Simulation summary

1. Ru(CH$_{2}$CHCHCH$_{2}$)(CO)$_{3}$* + O* → Ru(CO)$_{3}$* + CH$_{2}$CHCHCH$_{2}$O* step on the (0001) surface of Ru: harmonic transition-state theory on RPBE//rev-vdW-DF2 (remark: the saddle is only one stage's, and another may be higher; a much lower path may exist; DFT didn't follow the whole path) log10 of the site-normalized forward rate constant in s⁻¹ at unit coverages, 200 °C -13.6, log10 of the site-normalized forward rate constant in s⁻¹ at unit coverages, 300 °C -8.7, log10 of the site-normalized forward rate constant in s⁻¹ at unit coverages, 400 °C -5.3, base-10 logarithm of the per-site reverse rate constant in s⁻¹ at 300 °C and unit coverages -2.4
2. reaction Mo((CH3)3CN)2(N(CH3)2)2* → Mo((CH3)3CN)2(N(CH3)2)* + N(CH3)2* on Mo(110) precovered with 3.4 C2H5 per nm², slab area 1.75 × 10⁻¹⁴ cm² per cell: harmonic transition-state theory on r2SCAN+rVV10//rev-vdW-DF2 (remark: the same calculation in rev-vdW-DF2 missed its lab check on clean surfaces' barriers; the layer rearranges into a higher form than its reference, and a lower one may exist; the barrier may be too high, as the path starts above the reactants' lowest state; may be too fast, as any rise to the separated fragments isn't counted) log10 of the rate constant of the forward reaction in s⁻¹ at 200 °C 7.6, log10 of the rate constant of the forward reaction in s⁻¹ at 300 °C 8.6, log10 of the rate constant of the forward reaction in s⁻¹ at 400 °C 9.4